Simulation summary

* RuGe2 in No. 123, at the lattice parameters of RuSi2: HSE06 hybrid DFT DOS within ~0.2 eV of EF 0.125 states/eV per atom
* TiNb11 in No. 71, 2 GPa: r2SCAN meta-GGA longest center-to-vertex distance in the Ti coordination polyhedron 2.857 Å, change in cell volume -1.145 %
* Ga3Al3N4As2 in No. 156, at the lattice parameters of Ga3Al3N4P2: DFT-LDA DOS within ~0.4 eV of EF 0.124 states/eV per atom
* Sn4Pb2STe5 in No. 156, +1.5% [11-20] uniaxial strain: HSE06 hybrid DFT calculated minimum direct band gap 0.577 eV
* UPd2Si2 in No. 139: DFT (PBEsol) calculated band-gap energy 0.00 eV [measured: band gap = 0 eV (ThCr2Si2 type, a metal, no gap)]
* Mg2PbGeO4 in Cm: DFT (PBEsol) calculated band-gap energy 1.56 eV
* C10H8 in P21/c, at 0.5 GPa: r2SCAN+D3(BJ) longest center-to-vertex distance in the H coordination polyhedron 1.084 Å, change in cell volume -3.836 %
* Eu3ScPt4 in No. 123: HSE03 volume per atom 22.1 Å^3/atom
* LaGaN2 in No. 152, -3.6% [0001] uniaxial strain: DD-r2SCANH calculated band-gap energy 4.16 eV
* MgPb3TeS2Se in No. 1: HSE06 hybrid DFT a-axis length 7.474 Å, b 8.472 Å, c-axis lattice parameter 8.586 Å, volumetric mass density 6.857 g/cm^3, average distance from each atom to its closest neighbor 2.752 Å, shortest Te nearest-neighbour distance 2.887 Å
* ZrCo6Pt4Si2 in No. 187: DFT (PBEsol) net spin moment 0.63 μ_B/atom
* Zr2AuGa3 in R-3m, +2.4% biaxial strain in the (11-20) plane: MGGAC calculated band-gap energy 0.00 eV